Simulation summary

DFT-HSE06 predicts that V_Si near the interface of HfO2/SiO2 on Si0.5Ge0.5(001) strained to Si (7.4 Å into the Si0.5Ge0.5 from interface 1, the upper (001) face of Si0.5Ge0.5 against SiO2, at a site bonded to 4 Si) (remark: one site in one model; one charge is only metastable; the defect moves or rebonds away from this site; a nearby site is lower; a lower state of another sort isn't counted; its rebonding leaves an atom further out short of a bond; not converged with the cell's size; this method missed its lab check) has a +1/0 CTL relative to the Si0.5Ge0.5 VBM of 1.03 eV, a (+1/0) charge transition level below the CBM of Si0.5Ge0.5 of -0.30 eV, a defect level (+1/0) above EV of a-SiO2 of 5.55 eV, a thermodynamic transition level (+1/0), energy below the conduction band minimum of amorphous SiO2 of 1.93 eV, a defect level (+1/0) above EV of a-HfO2 of 4.76 eV and a thermodynamic transition level (+1/0), energy below the conduction band minimum of amorphous HfO2 of 0.79 eV.
rev-vdW-DF2 gives the band of the antisymmetric N-H stretch of weakly hydrogen-bonded NH2 bonded to Si (2 modes per cell) at the reacting site after the step N-H* + SiPh(OMe)3 → N-SiPh(OMe)2* + MeOH on β-Si3N4(0001) surface terminated with 6.0 NH2 and 6.0 NH per nm² (1.5 nm² cell) (remark: such values missed their lab check in r2SCAN+rVV10; the product may have lower forms) an ω_harm (intensity-weighted mean) of 3482 cm^-1.
HSE06 on r2SCAN geometries gives an O atom (bonded to 1 Ga and 2 Zn at 1.80 to 1.95 Å) in amorphous indium gallium zinc oxide with an atomic ratio of In:Ga:Zn = 1:3:6 (defect-free, quenched sample 8) (remark: such values missed their lab check; a learned potential made the glass; the sign means little, as η is near 1) a C_Q(¹⁷O) of -3.30 MHz.
binary-encounter-Bethe (BEB) theory on G0W0 levels//ωB97X-D3(BJ) predicts that gaseous NiHCl (name: chlorohydridonickel) (remark: not checked against measurements) has a maximum total electron-impact ionization cross section of 7.10 Å² and an electron impact energy at maximum σ_ion of 83 eV.
DFT-r2SCAN predicts that cleavage fracture on a (0001) plane decorated with Cr_Ru substitutional defects in ruthenium metal (Ru) (P63/mmc, no. 194) (3.95 Cr per nm² or 1 per 4 primitive cells of the plane, neutral cell, cut between atomic planes 2.13 Å apart) (remark: r2SCAN probably overstates the clean faces' magnetism) has an unrelaxed E_sep (opening δ = 0.25 Å) of 0.436 J m-2, an unrelaxed E_sep (opening δ = 0.45 Å) of 1.124 J m-2, an unrelaxed E_sep (opening δ = 0.55 Å) of 1.497 J m-2, an unrelaxed E_sep (opening δ = 0.65 Å) of 1.870 J m-2, an unrelaxed E_sep (opening δ = 0.9 Å) of 2.754 J m-2 and an unrelaxed E_sep (opening δ = 1.4 Å) of 4.118 J m-2.
r2SCAN molecular dynamics predicts that the O primary knock-on atom (PKA) in hafnium dioxide (HfO2) (monoclinic baddeleyite structure, axes a < b < c, β = 99°, bonded to 3 Hf, 192-atom cell at 0 K, kicked about 3° off [010], 40° from pointing at a bonded neighbour, on a line that passes 1.2 Å from the O atom 2.5 Å ahead) (remark: this method missed its lab check in oxides; from the kinematics of one head-on collision with a free atom) has a kinematic threshold energy Eth of incident H ions for any lasting lattice damage of 96.8 eV, a kinematic threshold energy Eth of incident He ions for any lasting lattice damage of 33.7 eV, a kinematic threshold energy Eth of incident B ions for any lasting lattice damage of 22.4 eV, a kinematic threshold energy Eth of incident F ions for any lasting lattice damage of 21.8 eV, a kinematic threshold energy Eth of incident Ar ions for any lasting lattice damage of 26.4 eV and a kinematic threshold energy Eth of incident As ions for any lasting lattice damage of 37.2 eV.
DFT-r2SCAN gives a Zn atom (bonded to 4 O; 3.81 Å from the defect) at interstitial H (charge -1; as a hydroxyl; nearest metals In at 2.5 Å, In at 2.6 Å, In at 2.8 Å, In at 2.9 Å and In at 3.3 Å) in amorphous oxide of In and Zn in the atomic ratio 1:2 (remark: such values missed their lab check; a learned potential made the glass; metals trap two of the electrons, and in HSE06 such forms are almost never as stable as charge +1; includes a lasting rearrangement of the glass) a ⁶⁷Zn C_Q of -22.4 MHz and a ηQ of 0.68.
HSE06 on r2SCAN geometries gives GaN (space group P63mc) doped with 1.2×10²¹ cm⁻³ Sc (2.78% of the Ga sublattice) (periodic array of neutral dopants, at the undoped r2SCAN lattice, no spin-orbit coupling) (remark: not checked against measurements) a ΔEV on doping (host-core aligned) of -0.052 eV, a spectral weight retained by the valence band edge of 97 %, a fraction of the valence band edge state on scandium of 0.7 %, a CBM shift upon doping, with host-core alignment of 0.054 eV, an unfolded spectral weight of the conduction band minimum of 98 % and a Sc contribution to the conduction band minimum of 0.4 %.
RPBE predicts that Ti impurity at the coincidence interface of (111)-oriented Cu and (110)-oriented Mo (one solute atom per 1.11 nm², matched at 10:8 surface cells, rotated by 5.3°, Mo strained by 0.3% and -1.7%) (remark: the same calculation in r2SCAN missed its lab check; an idealized interface, with no sites tried inside the Mo; the conductor would break within itself first) has a free-surface minus interface segregation energy per solute atom (Rice-Wang, negative = embrittling), with the solute on the Cu fracture surface of 0.49 eV.
DFT-r2SCAN gives a Ga atom (bonded to 5 O; to 4 O without the defect; 2.49 Å from the defect) at interstitial H (charge +1; as a hydroxyl; nearest metals Ga at 2.3 Å, Ga at 2.3 Å, Ga at 2.5 Å, Ga at 2.5 Å and Ga at 3.1 Å) in glassy Ga2O3 (remark: not checked against measurements; a learned potential made the glass; without the cell's charged background, about 0.2 eV higher per unit of positive charge; with the core hole its sign may differ) a Ga 1s XPS binding energy shift (initial-state approximation) referenced to the mean of all Ga sites in the defect-free film of 0.19 eV and a Ga 1s binding energy shift without final-state effects, relative to the same atom in the absence of the defect of 0.04 eV.
CCSD(T)//ωB97X-D3(BJ) predicts that the gas-phase dissociative ionization e⁻ + TeCl(NHtBu) → Te(NHtBu)⁺ + Cl + 2 e⁻ (remark: not checked against measurements; a ground state's spin is unsure) has an Eth (thermochemical, 0 K) of 10.16 eV.
PBEsol on HSE06 geometries gives Au on Ga's site in zinc-blende GaAs (F-43m) (charge +1, spin 3/2, about C3v symmetry, nucleus: Ga with 4 As at 2.45 to 2.47 Å, 4.04 Å from the atom with the most spin, mean of 3 alike) (remark: the ground state is unsure; not a gapped ground state in this method) a Voronoi spin population of the atom of 0.021 electrons.
r2SCAN+rVV10 on rescaled r2SCAN geometries predicts that Ar bound to the O vacancy in ruthenium oxide (RuO2) (P42/mnm, no. 136) (Ar next to 3 Ru and 9 O, including the vacancy's formation, Ar taken from Ar gas, removed O referred to the pure element) (remark: not checked against measurements; run without spin, though r2SCAN would give the crystal moments) has a solution energy without ZPE correction of 7.01 eV and an energy of dissolution (r2SCAN ZPVE included) of 7.06 eV.
DFT-PBEsol predicts that diffusion of F along the Rh(111)–TaN(0001) coincidence boundary, with N-terminated WC-type TaN (matched at 16:13 surface cells, rotated by 13.9°, TaN strained by 1.5% and 1.5%) (remark: the same calculation in r2SCAN missed its lab check; an idealized interface) has a migration energy of the substitutional fluorine–rhodium vacancy complex along [-101] of 2.39 eV and a migration energy of the substitutional fluorine–rhodium vacancy complex along [1-21] of 2.39 eV.
harmonic transition-state theory on optB88-vdW//rev-vdW-DF2 predicts that the reaction MoCl5* + Si* → MoCl4* + SiCl* on Si-terminated Mo3Si(110) precovered with 8.9 Si per nm² (1.35 nm² cell) (remark: the same calculation in rev-vdW-DF2 missed its lab check on clean surfaces' barriers; it may split as it lands; may be too fast, as any rise to the separated fragments isn't counted) has a log10(kf/s⁻¹) at 200 °C, per site at unit coverages of 5.8, a log10(kf/s⁻¹) at 300 °C, per site at unit coverages of 7.1 and a log10(kf/s⁻¹) at 400 °C, per site at unit coverages of 8.0.
RPBE//r2SCAN+rVV10 gives the etch step (*C)3Si• + CH3Cl(g) → (*C)3SiCl + CH3(g) (the dangling bond taking Cl from CH3Cl) on 4H-SiC(0001) with a monolayer of H (one on each outermost Si atom) (0.98 nm² cell) (remark: not checked against measurements; on the hexagonally stacked one of this polytype's two terraces) an energy of adsorption before reaction (negative = favourable) of 0.08 eV, a relative energy of the separated products (separated reactants = 0) of -0.63 eV, a reaction energy from separated reactants to adsorbed products of -0.61 eV and a desorption energy of the gas-phase product of -0.03 eV.
RPBE on r2SCAN+rVV10 geometries gives one Cr atom on free-standing pristine monolayer 1H-WSe2, at 6% biaxial tension (remark: the same calculation in r2SCAN+rVV10 missed its lab check) an adsorption energy at the most stable site, relative to the isolated atom (positive = bound) of 1.40 eV.
LAK on r2SCAN geometries predicts that tungsten-doped α-Ga2O3 (R-3c), 3.12% Ga-site substitution, 1.3×10²¹ cm⁻³ (periodic array of neutral dopants, at the undoped r2SCAN lattice, site symmetry 3, no spin-orbit coupling) (remark: not checked against measurements; other states lie between the host-like edges) has a computed dopant-induced band-gap change ΔEg between host-derived band edges of 0.121 eV.
DD-PBE0 on HSE06 geometries predicts that Ir on Sn's site in rutile SnO2 (P42/mnm) (charge +1, spin 1, about D2h symmetry, nucleus: Ir with 6 O at 1.94 to 1.97 Å, part of the defect and with the most spin) (remark: transition-metal guests' couplings missed their lab check; the orbital term is left out, and may be large; the isotropic part lacks core polarization) has an anisotropic ¹⁹³Ir hyperfine constant b (A∥ = a + 2b) of 10.8 MHz.
HSE06 ΔSCF on r2SCAN geometries gives a metal with a share of the trapped electrons at interstitial H (charge -1; with two electrons trapped on metals) in amorphous Ga-Zn oxide (Ga:Zn = 1:2) (remark: not checked against measurements; a learned potential made the glass; without the cell's charged background, about 0.2 eV higher per unit of positive charge; some sites may ionize in a larger cell; most sites include a lasting rearrangement of the glass; most sites are probably less stable than at charge +1) an avg. ΔBE(Zn 2p) (38 Zn sites, vs. mean Zn BE of the defect-free film) of -0.26 eV, a Zn 2p CLS (min. of 38 Zn sites, site BE minus average Zn BE in the defect-free film) of -0.84 eV, a Zn 2p BE shift vs. the defect-free film's Zn mean (highest of 38 sites occupied by Zn) of 0.52 eV, a Zn 2p XPS binding-energy shift from the element's average in the defect-free film (mean over the 7 sites 2-fold coordinated by O) of 0.17 eV and a Zn 2p XPS binding-energy shift from the element's average in the defect-free film (mean over the 30 sites 3-fold coordinated by O) of -0.35 eV.
PBEsol on HSE06 geometries gives magnesium-site aluminum next to magnesium-site titanium (Al_Mg–Ti_Mg) in periclase (magnesia) (charge 0, spin 3/2, about C2v symmetry, nucleus: O with 6 Mg at 2.09 to 2.11 Å, 3.63 Å from the atom with the most spin, mean of 4 alike) (remark: not a gapped ground state in this method) an isotropic ¹⁷O hyperfine constant A_iso of -7.79 MHz, an A_dip(¹⁷O) (A∥ = A_iso + 2A_dip) of -0.27 MHz, an eQV_zz/h at the ¹⁷O nucleus of -0.37 MHz and a Voronoi spin population of the atom of 0.008 electrons.
DFT-HSE06 predicts that an O dangling bond (backed by one Si) with Cl in place of the O near the interface of SiO2 on Si(001) (model 2) (3.8 Å into the amorphous SiO2 from interface 2) (remark: one site in one model; shallow levels aren't counted) has a stable charge state throughout the Si band gap of 0.00 e.
DFT-r2SCAN gives an O atom (bonded to 4 In at 2.11 to 2.21 Å) in amorphous indium gallium zinc oxide with an atomic ratio of In:Ga:Zn = 4:1:1 (defect-free, quenched sample 5) (remark: such values missed their lab check; a learned potential made the glass) a C_Q(¹⁷O) of 2.22 MHz and a ηQ of 0.51.
DD-PBE0 on HSE06 geometries gives nitrogen-site sulfur next to a vacancy on the nitrogen sublattice (S_N–V_N) in wurtzite gallium(III) nitride (charge +1, spin 1/2, about C1 symmetry, nucleus: Ga with 2 N at 1.95 Å, 1 S at 2.34 Å and 1 Ga at 2.62 Å, 3.16 Å from the atom with the most spin) a ⁶⁹Ga quadrupole coupling constant of 37.5 MHz and a Voronoi spin population of the atom of 0.146 electrons.
DFT-HSE06 predicts that an O vacancy near the interfaces of ZrO2 over SiO2 on Si(001) (4.7 Å into the amorphous ZrO2 from interface 3, the second interface of SiO2 with ZrO2, at a site bonded to 3 Zr) (remark: one site in one model) has a net spin polarization N↑ − N↓ in charge state +1 of 1 Bohr magnetons, a d(Zr–Zr), shortest across the vacancy in the +1 charge state of 3.77 Å and a highest Hirshfeld atomic spin density, on Zr, q = +1 of 0.39 Bohr magnetons.
r2SCAN ΔSCF on r2SCAN+rVV10 geometries predicts that a Ta atom (in Cl4Ta; bonded to 4 Cl, and to O of the surface) of the adsorbed product of the step O-H* + TaCl5 → O-TaCl4* + HCl on amorphous Ta2O5 bearing 4.7 OH groups per square nanometer (coverage 0.79 per nm²) (remark: not checked against measurements; one small patch, and a learned potential made the glass; the surface is metastable, as it has a lower form; the product may have lower forms; less sure for a transition metal in a compound) has a shift in Ta 4f7/2 core ionisation energy relative to tantalum attached to 5 Cl in TaCl5 gas of -2.45 eV, a Ta 4f7/2 XPS shift due to initial-state effects, relative to Ta with 5 bonded Cl neighbors in TaCl5 vapor of -1.53 eV and a screening term in ΔEB(Ta 4f7/2) relative to Ta bound to 5 Cl in TaCl5(g) of -0.92 eV.
DFT-HSE06 predicts that hydrogen interstitial defect in a-In-La-O, In/La = 5/1 (mean over 4 sites with 2 In + 1 La around the site, Fermi level at the conduction band minimum, against ½H2) (remark: a learned potential made the glass; not checked against measurements) has an E_form at charge -1 (only hydride sites included at charge -1) of 1.23 eV.
r2SCAN+rVV10//rev-vdW-DF2 predicts that AlH(CH3)2 adsorbed on the Al-terminated Al3Ta(110) surface pre-covered by 5.7 I nm⁻² (1.4 nm² cell) (remark: the same calculation in rev-vdW-DF2 missed its lab check on clean surfaces; an adsorbed state may be short-lived) has an Ead (negative = bound) of -1.56 eV.
ωB97X-D3(BJ) gives the gas-phase reaction Ni(CH2CHCH2)Cp + SiCl(CH3)3 → NiCpCl + Si(CH2CHCH2)(CH3)3 a ΔrS(298 K, 1 bar) of 34.4 J/(mol K) and a ΣZPE(products) − ΣZPE(reactants) of -3.0 kJ/mol.
RPBE//rev-vdW-DF2 gives *CH3CH(CH3)O → *CH3CH(CH2)O + *H on the Si/Ti-terminated Ti5Si3(0001) facet (remark: not checked against measurements; the program warned about an electronic state) a ΔE of reaction with adsorbates at infinite separation of -0.36 eV.
LDA on rescaled PBEsol geometries gives the (0 1 -1 11) facet of titanium (Ti) (P63/mmc, no. 194) (unreconstructed, vicinal to (0001)) (remark: not checked against measurements) a surface energy of 2.31 J m-2.
r2SCAN with a full core hole predicts that an O atom (neighbours Ga at 1.80 Å (which has 4 O), Ga at 1.85 Å (5 O), Ga at 1.88 Å (5 O)) in amorphous oxide of Ga and Zn in the atomic ratio 5:1 (defect-free, quenched sample 4, 1 eV broadening, energy scale calibrated to ZnO's measured peak) (remark: not checked against measurements; a learned potential made the glass) has an O K-edge absorption cross section at the 1st of 3 peaks of 0.83 Mb, a σ_peak (O K-edge, 2nd of 3 peaks) of 0.99 Mb and a photoabsorption cross-section σ at the 3rd of 3 O K-edge peaks of 0.80 Mb.